Calculated properties

Formula, Case, Functional, Remark, C_Q(¹⁷O) [MHz]
amorphous InGaZnO4, "O atom (bonded to 2 In, 1 Ga and 1 Zn; 3.67 Å from the defect) at interstitial H (charge -1; as a hydroxyl; nearest metals Ga at 2.6 Å, Zn at 2.6 Å, Zn at 2.8 Å, In at 2.9 Å and In at 3.1 Å)", LAK on r²SCAN geometries, "such values missed their lab check; a learned potential made the glass; metals trap two of the electrons, and in HSE06 such forms are almost never as stable as charge +1", 3.80